First-principles data

Q: What does PBEsol give for V2SiGe [Pmmm]?
A: The cell volume per atom is 13.3 A^3/atom.

Q: What does PBE give for WTiO5 [I4mm, No. 107]?
A: The cell volume per atom is 17.7 A^3/atom.